Computed values

- Zr₂BiF₁₁ in Pba2, No. 32: BEEF-vdW volume 16 Å³/atom
- PdLi₂Cl₆ in P-31m, No. 162: vdW-DF-cx volume 22 Å³/atom
- Ra₃NaSbO₆ in R-3c, No. 167: r2SCAN volume 18 Å³/atom
- calcium selenate in I4₁/a, No. 88: r2SCAN+rVV10 volume 12 Å³/atom